Simulation summary

Within r²SCAN, Pd(Fe)⁰ in Fe1 Mn1 Ni4 Pd2 in Pmm2 (32-atom simulation cell) is found to have an avg. 1NN radial relaxation around the defect (+ outward, − inward) of 0.036 Å and a maximum host-atom displacement of 0.057 Å.

The (100) surface of Ir3Co in I4/mmm (3.7 Å film) was studied in LDA (remark: doubtful: it includes the strain energy of another functional's geometry), where its surface formation energy equals 3.7 J/m2.